Computed values

a freestanding (100)-oriented monoclinic Hf0.5Zr0.5O2 (P21/c) thin film with a thickness of 6 cation layers (hafnium planes alternating with zirconium planes, each surface having 1 oxygen atom(s) per 27 Å² cell replaced with 2 fluorine atoms apiece) was studied in HSE06 on r²SCAN+rVV10 geometries (remark: not checked against measurements; the k-mesh can miss a band edge), where its electron affinity Eea of the termination with the higher vacuum energy, using the bulk conduction band edge equals 4.56 eV and its electron affinity from the bulk CBM at the surface with the lower vacuum level equals 4.44 eV.